[r2SCAN+rVV10] O/TiN(111) (1 ML in bulk-continuation N sites, 1/3 of the O present as OH), surface O atom (bonded to 3 Ti, and to Hf of the adsorbate; 0.2 Å above the adsorbate-free surface's top heavy atom) beside reacted Hf(NMe2)4 (turned into C8H27HfN4 (with H3 from the slab, on O)), coverage 0.62 per nm² (remark: an idealized termination; other products may be lower): shortest bond length O-Ti = 2.18 Å, longest bond length O-Ti = 2.19 Å, bond length O-Hf (to the adsorbate) = 2.05 Å